Computed values

According to r2SCAN+rVV10, C16H17BrClNO2 (P-1) has a splitting of the top two valence bands of 0.04 eV.
At the r2SCAN+rVV10 level, WTe2 (P-6m2) shows a splitting of the top two valence bands of 0.05 eV.
At the r2SCAN level, MgHgS2 (Cm) shows a splitting of the top two valence bands of 0.06 eV.
According to r2SCAN+rVV10, N (R-3c) has a splitting of the top two valence bands of 0.01 eV.
According to r2SCAN, Na₂GeOSe₂ (Cmc2₁) has a splitting of the top two valence bands of 0.31 eV.
According to r2SCAN+rVV10, Rb3K4NaBr8 (R-3m) has a splitting of the top two valence bands of 0.00 eV.
At the r2SCAN level, BaSc₂S₄ (barium scandium sulfide) (Pnma) shows a splitting of the top two valence bands of 0.02 eV.
At the r2SCAN level, LiSr₃BiO₆ (lithium strontium bismuth oxide) (C2/c) shows a splitting of the top two valence bands of 0.03 eV.
At the r2SCAN level, Ba₂PbWO₆ (barium lead tungsten oxide) (C2/m) shows a splitting of the top two valence bands of 1.18 eV.
According to r2SCAN, TbErW₂N₆ (terbium erbium tungsten nitride) (C2/c) has a splitting of the top two valence bands of 0.13 eV.
According to r2SCAN+rVV10, ordered Rb₀.₅K₀.₂₅Li₀.₂₅Br (Imma) has a splitting of the top two valence bands of 0.00 eV.
At the r2SCAN level, IrPS (P2₁/c) shows a splitting of the top two valence bands of 0.22 eV.
At the r2SCAN level, TlSbS₂O₈ (P3̄) shows a splitting of the top two valence bands of 0.82 eV.
At the r2SCAN level, BaCu2F8 (C2) shows a splitting of the top two valence bands of 0.18 eV.
According to r2SCAN, ordered BaHg₀.₅Zn₀.₅OSe (P3m1) has a splitting of the top two valence bands of 0.00 eV.
According to r2SCAN, α-OsP₄ has a splitting of the top two valence bands of 0.00 eV.